Calculated properties

## Ni₂CoMn (space group No. 139), (100) surface plane, t_film = 6.9 Å
N12 results
electronic density of states near the Fermi level (within about 0.2 eV): 1.436 states/eV per atom
degree of spin polarisation around EF: -15.44 %
maximum site-projected spin moment: 3.584 Bohr magnetons

## Y₂CaTe₃, thin (010)-oriented layer, ~9 Å thick, outermost Ca replaced by Sr
HSE results
electronic density of states near the Fermi level (within about 0.2 eV): 0.340 states/eV per atom

## SnVTi₂ (space group No. 123)
HSE03 results
electronic density of states near the Fermi level (within about 0.2 eV): 0.563 states/eV per atom
mean Fermi velocity ⟨vF⟩: 4.038 10⁵ m/s

## VNb₂Ti (space group No. 216), (110) surface plane, t_film = 4.5 Å
PBEsol+SOC results
electronic density of states near the Fermi level (within about 0.2 eV): 1.645 states/eV per atom
maximum site-projected spin moment: 1.108 Bohr magnetons
largest absolute orbital contribution to an atom's magnetic moment: 0.023 Bohr magnetons

## ordered TiTa₀.₅Nb₁.₅ (space group No. 2), (010) surface plane, t_film = 16.0 Å
SOGGA results
electronic density of states near the Fermi level (within about 0.2 eV): 1.464 states/eV per atom

## Au₆Ca₂Sb (space group No. 164), (10-10) surface plane, t_film = 5.5 Å
HISS results
remark: doubtful
electronic density of states near the Fermi level (within about 0.2 eV): 0.349 states/eV per atom

## Mo₅Nb₄Ti (space group No. 123)
GGA-PBEsol results
electronic density of states near the Fermi level (within about 0.2 eV): 0.818 states/eV per atom

## TiNbWAl (space group F-43m), (110) surface, 9.0 Å film
r²SCAN results
electronic density of states near the Fermi level (within about 0.2 eV): 0.650 states/eV per atom

## InAu₄ (space group No. 87)
TM results
electronic density of states near the Fermi level (within about 0.2 eV): 0.297 states/eV per atom

## RuMnCrSb (space group No. 216)
GGA-PBEsol results
remark: doubtful
electronic density of states near the Fermi level (within about 0.2 eV): 0.446 states/eV per atom
mean Fermi velocity ⟨vF⟩: 2.001 10⁵ m/s
degree of spin polarisation around EF: 97.68 %
arithmetic mean of the Voigt and Reuss shear moduli: 86.69 GPa
Young's modulus (Voigt–Reuss–Hill average): 225.1 GPa
elastic tensor component C11: 261.8 GPa

## PtFeMnTi (space group No. 216)
AM05 results
electronic density of states near the Fermi level (within about 0.2 eV): 0.471 states/eV per atom
mean Fermi velocity ⟨vF⟩: 3.012 10⁵ m/s
degree of spin polarisation around EF: 41.80 %
maximum site-projected spin moment: 3.167 Bohr magnetons

## SnCd₄Se₅ (space group No. 139)
r²SCAN+rVV10 results
electronic density of states near the Fermi level (within about 0.2 eV): 0.122 states/eV per atom

## Bi₂PtNi (space group No. 164)
r²SCAN-L results
electronic density of states near the Fermi level (within about 0.2 eV): 0.557 states/eV per atom
mean Fermi velocity ⟨vF⟩: 7.277 10⁵ m/s

## Cu₂NiPd₃ (space group No. 123), (110) surface plane, t_film = 4.1 Å
HSE results
electronic density of states near the Fermi level (within about 0.2 eV): 0.287 states/eV per atom
degree of spin polarisation around EF: -31.28 %
maximum site-projected spin moment: 1.542 Bohr magnetons

## Ca2Pd2Bi, (100) film, about 8 Å thick (on the ordered crystal's own axes), with Sr for the outermost Ca
GGA-PBEsol results
remark: doubtful
electronic density of states near the Fermi level (within about 0.2 eV): 0.411 states/eV per atom

## In₄Ca₉ (space group No. 87), (101) surface plane, t_film = 9.8 Å
GGA-PBEsol results
electronic density of states near the Fermi level (within about 0.2 eV): 0.760 states/eV per atom